compound; symmetry; case; functional; result
orthorhombic SnSi11; C222; at 6 GPa; GFN1-xTB (tight binding); theoretical band gap 0.00 eV
monoclinic Ga2Al2NSb3; Pm; -; MACE-MPA-0 (machine-learned potential); volume 24.9 Å³/atom
monoclinic CsV4O8; Cm; -; PBE+U; net magnetization 0.39 Bohr magnetons per atom
MgCu2-type SrAl2; Fd-3m; -; MACE-MPA-0 (machine-learned potential); volume 23.6 Å³/atom